Simulation summary

| Compound | Symmetry | Case | Theory | Remark | Result |
|---|---|---|---|---|---|
| ordered Hf0.75Zr0.25O2 | I-42m, no. 121 | - | PBEsol | doubtful | mh* (harmonic average over directions) 1.273 m0 |
| anatase TiO2 | I4_1/amd, no. 141 | (110) plane strained biaxially by +1% | PBEsol | - | E_strain 1.347 meV per atom; average in-plane normal stress (+ tensile, − compressive) 2.100 GPa |
| W3VSi8 (tungsten vanadium silicide) | C2/m, no. 12 | - | PBEsol | - | average distance from the V site to its 10 nearest neighbors 2.580 Å |
| Li2TiWO6 | R3 | - | PET-OMat-S (machine-learned potential) | without LO-TO splitting | highest optical phonon frequency at Γ 783 cm-1 |
| TaSi3C4 | P3m1, no. 156 | -1.5% uniaxial deformation along [11-20] | PET-MAD-S 1.6 (machine-learned potential) | - | E_strain 3.156 meV per atom; axial stress under uniaxial loading (tensile positive) -6.045 GPa |
| NbAg | R-3m | - | PBE+rVV10L | - | near-Fermi-level density of states (DOS, window half-width ≈ 0.2 eV) 0.900 states/eV per atom; mean Fermi speed 5.428 10⁵ m/s; ΔE relative to Cmmm 36.09 meV per atom |
| SnSb2O6 | R3, no. 146 | +1% uniaxial deformation along [11-20] | LDA | - | E_strain 0.129 meV per atom; axial stress under uniaxial loading (tensile positive) 0.282 GPa |
| Mg4CuO5 (magnesium copper oxide) | I4/mmm, no. 139 | (001) plane strained biaxially by +1% | PBEsol | - | lattice parameter along the a axis 3.003 Å; unit-cell edge length c 20.87 Å; ρ 4.250 g/cc; average nearest-neighbour interatomic distance 2.077 Å; shortest O–neighbor distance in the first coordination shell 2.050 Å; first-shell O bond distance (max.) 2.124 Å |